DFT results

formula  case  theory  remark  result
α-cristobalite SiO2(101) slab with 4.9 single Si–OH groups per square nanometer of surface  reaction O-Ta(NtBu)(NMe2)2* + NH3 → O-Ta(NtBu)(NH2)(NMe2)* + HNMe2 (co-reactant's ligand exchange; following O-H* + Ta(NtBu)(NMe2)3 → O-Ta(NtBu)(NMe2)2* + HNMe2; the grafted Ta is bonded to one O of the surface), 1.63 nm² cell  r2SCAN+rVV10  not checked against measurements  energy of adsorption of the unreacted species (exothermic taken as negative) -0.75 eV; net energy change from isolated reactants to isolated products 0.20 eV; reaction energy at the best site found, after byproduct desorption and relative to the separated reactants 0.11 eV; energy of reaction with all products still adsorbed, relative to the isolated reactants -0.51 eV; ΔE for desorption of the volatile product 0.71 eV
H-terminated Si(110) (one H per surface Si atom)  etch step (*Si)(*SiH)2Si(OCH3) + H2O(g) → (*Si)(*SiH)Si(OCH3)(OH) + *SiH2 (H2O breaking the Si-Si chain bond), 1.25 nm² cell  r2SCAN+rVV10  not checked against measurements  adsorption energy of the pre-reaction complex (negative if exothermic) -0.23 eV; reaction energy ΔEr (product relative to isolated reactants) 0.27 eV; ΔE_rxn (separated reactants → product, best site found) 0.19 eV
H-terminated Ge(001)-(2×1)  reaction Ga(CH3)3(g) + H* → Ga(CH3)2* + CH4(g) (exchange with a surface group; the two bonds swap partners) at a surface Ge atom, 2.56 nm² cell  rev-vdW-DF2//r2SCAN+rVV10  not checked against measurements  precursor-state adsorption energy before reaction (negative = bound) -0.41 eV; E(separated products) − E(separated reactants) -1.16 eV; E(adsorbed products) − E(separated reactants), before desorption -1.29 eV; energy cost of desorbing the gaseous product from the surface 0.13 eV
a-Si3N4 surface model with 4.3 NH2 sites and 4.3 NH sites per nm²  etch step (*N)3SiF + HCl(g) → (*N)2SiClF + *NH (HCl breaking the Si-N back bond), at the Si that starts bonded to F at 1.61, N at 1.74, N at 1.74 and N at 1.75 Å, whose 1.74 Å bond breaks, 1.16 nm² cell  r2SCAN+rVV10  not checked against measurements; a proton is already shared or passed in the adsorbed state; one patch of a glass that a learned potential made; one site of one small amorphous model; the surface is metastable, as it has a lower form  adsorption energy of the pre-reaction complex (negative if exothermic) -1.08 eV